When a Ga atom (bonded to 4 O; 3.11 Å from the defect) at an O vacancy holding one H (charge -1; as H on metal; the missing O was bonded to 2 Ga and 1 Zn; nearest metals Ga at 1.6 Å, Zn at 1.8 Å, Ga at 3.1 Å, Zn at 3.4 Å and Ga at 3.5 Å) in amorphous Ga-Zn oxide (Ga:Zn = 2:1) is calculated with DFT (r2SCAN) (remark: such values missed their lab check; a learned potential made the glass; metals trap two of the electrons), the quadrupole coupling C_Q of ⁷¹Ga is 17.7 MHz and the field-gradient asymmetry η is 0.14.
We ran RPBE on diffusion of the pair of substitutional Sn and a vacancy on Si sites along the Σ11 (113)[1-10] symmetric tilt grain boundary in fluorite NiSi2 (remark: not checked against measurements) and found that its segregation energy from the same defect in bulk NiSi2 (negative if bound) is -1.53 eV.